formula & space group & system & theory & remark & result & experiment \\
\hline
orthorhombic HfTiSi$_{4}$ & Amm2, #38 & (0 1 0) facet, 5.4 Å film & PBE & - & N(E) within ~0.2 eV of E$_{F}$ 0.817 states/eV per atom & - \\
tetragonal tungsten silicide & - & $\mathrm{Mo_{W}}$, 1 in 9 & PET-MAD-S 1.6 (machine-learned potential) & - & ΔE$_{sub}$ -0.44 eV & - \\
Sn3Si3N8 & P-6 & neutral N vacancy (next to 2 Si), 28-atom cell & LDA & doubtful & total magnetic moment per cell 0.000 μ_B; maximum site-projected spin moment 0.000 μ_B & - \\
hexagonal close-packed ruthenium metal & - & (0001) facet, 10.7 Å film & WC & - & N(E) within ~0.2 eV of E$_{F}$ 1.185 states/eV per atom & - \\
orthorhombic gallium orthoniobate & Cmmm, #65 & (0 1 0) facet, 6.7 Å film & PBEsol & - & conduction band minimum below the vacuum level 4.39 eV & - \\
SnSi2Ge3 & P3m1 & - & PBEsol & - & unit-cell edge length a 4.065 Å; cell parameter along the c axis 9.958 Å & - \\
rhombohedral CsRbH$_{2}$ & R$\bar{3}$m, #166 & (11$\bar{2}$0) facet, 6.6 Å film & PW91 & doubtful: it includes the strain energy of another functional's geometry & surface energy σ 0.23 J/m2 & - \\
monoclinic BiSb$_{3}$SeTe$_{5}$ & Cm, #8 & (0 1 0) facet, 8.5 Å film & PBE+D3(BJ) & - & calculated minimum direct energy gap 0.897 eV & - \\
trigonal elemental selenium & - & - & PBE+D3(BJ) & - & unit-cell edge length a 4.112 Å; cell parameter along the c axis 5.098 Å & a = 4.35, c = 4.96 Å (A8) \\
CaAgPO4 & Cmcm & Hg substituting for Ag, 1 in 4 & PBE0 & doubtful & total magnetic moment per cell 0.250 μ_B; maximum site-projected spin moment 0.117 μ_B & - \\
PdSi & P4/nmm & (001) surface, 5.0 Å film & MACE-MPA-0 (machine-learned potential) & - & surface energy σ 1.15 J/m2 & - \\
cubic germanium(IV) nitride & I$\bar{4}$3d, #220 & - & PBE0 & - & calculated maximum gap around the Fermi energy 4.035 eV; calculated occupied-unoccupied gap 4.035 eV & - \\
cubic gallium(III) arsenide & - & (1 1 0) facet, 6.1 Å film & PBE & - & IP 5.00 eV & ionisation energy 5.4 eV (single crystal, (110) face, cleaved surface, photoelectric yield spectra) \\
RuCoNi2PtAl5 & Amm2 & - & PBEsol & doubtful: it includes the strain energy of another functional's geometry & RuCoNi$_{3}$Al$_{5}$–RuCoPt$_{3}$Al$_{5}$ mixing energy (Amm2 endmembers as reference) 0.246 meV per atom & - \\
rhombohedral GeSb$_{2}$Se$_{2}$Te$_{2}$ & R3m, #160 & neutral $\mathrm{Ge_{Sb}}$ (next to 3 Sb and 3 Te), 28-atom cell & rev-vdW-DF2 & - & avg. 1NN radial relaxation around the defect (+ outward, − inward) -0.105 Å; maximum host-atom displacement Δr$_{max}$ 0.276 Å & - \\
AlGaN2 & R-3m & - & revTPSS & - & calculated minimum direct energy gap 2.795 eV & - \\